PdAuSn [I4mm], (110) surface, 12.5 Å film
functional: r2SCAN
workfunction: 4.6 eV

rhombohedral Ti2InN [R-3m, rhombohedral], (11-20) slab, 9.2 Å slab
functional: r2SCAN+SOC
workfunction: 3.6 eV

LaIrGeN, (100) film, roughly 10 angstroms thick, using the ordered phase's crystallographic axes, outermost iridium atoms replaced by ruthenium
functional: r2SCAN
workfunction: 3.5 eV

tetragonal FePt3 [I4/mmm, tetragonal], (100) slab, 3.9 Å slab
functional: PBEsol+SOC
workfunction: 5.3 eV

tetragonal Sc3Pd2 [P4/mmm, tetragonal], (101) slab, 12.8 Å slab
functional: r2SCAN
workfunction: 3.8 eV

rhombohedral SrPdNiZn [R3m, rhombohedral], (11-20) slab, 4.3 Å slab
functional: HSE06
workfunction: 3.7 eV

trigonal In3Cu2Co2Sb3 [P3m1, trigonal], (11-20) slab, 4.1 Å slab
functional: PBEsol
workfunction: 4.3 eV

tetragonal SrHfIr2Al [I-4m2, tetragonal], (100) slab, 17.0 Å slab
functional: PBEsol
workfunction: 3.6 eV